Simulation summary

[PET-MAD-S 1.6+D3(BJ) (machine-learned potential)] Bi2Sb2STe5 (C2/m): ΔEf = -0.24 eV/atom
[DFT (PBEsol)] Ru2ZrHf (Fm-3m, no. 225) (remark: doubtful: it includes the strain energy of another functional's geometry): ΔEf = -0.69 eV/atom
[PET-OMat-S (machine-learned potential)] AlGaInP3 (Cm, no. 8): ΔEf = -0.42 eV/atom
[PET-MAD-S 1.6 (machine-learned potential)] cesium lead trichloride (CsPbCl3) (Amm2, no. 38): ΔEf = -1.80 eV/atom
[DFT (LDA)] hexagonal iron monogermanide (remark: doubtful: it includes the strain energy of another functional's geometry): ΔEf = -0.25 eV/atom
[PBE+SOC] AlIn4Sb4As (P1, no. 1) (remark: doubtful: it includes the strain energy of another functional's geometry): ΔEf = -0.17 eV/atom
[PBEsol+D3(BJ)] Hg2Cd6SeSTe6 (R3m, no. 160) (remark: doubtful: it includes the strain energy of another functional's geometry): ΔEf = -0.27 eV/atom
[r²SCAN+D3(BJ)] SnZrS2Se2 (Pm, no. 6): ΔEf = -1.05 eV/atom
[PET-MAD-S 1.6 (machine-learned potential)] Th3Rh3AlGa2 (Amm2): ΔEf = -0.98 eV/atom
[PET-OMAD-S (machine-learned potential)] wurtzite MgTe (P63mc): ΔEf = -0.83 eV/atom; vs lab value: formation enthalpy = -208 kJ/mol, or -1.08 eV/atom (wurtzite (B4), 298 K)
[PET-OMat-S (machine-learned potential)] Hf2NbCN2 (Pmm2): ΔEf = -1.34 eV/atom
[DFT (PBE)] Pb6S3SeTe2 (P2/m, no. 10): ΔEf = -0.47 eV/atom
[PBE+D3(BJ)] W2Nb2S6TeSe (Pm, no. 6): ΔEf = -0.92 eV/atom
[PET-OMAD-S (machine-learned potential)] SiC2N4 (Pn-3m, no. 224): ΔEf = -0.25 eV/atom
[MACE-MPA-0 (machine-learned potential)] Cu2MoTi (Pmn21, no. 31): ΔEf = 0.13 eV/atom
[PBE+D3(BJ)] WTeS (C2/m): ΔEf = -0.49 eV/atom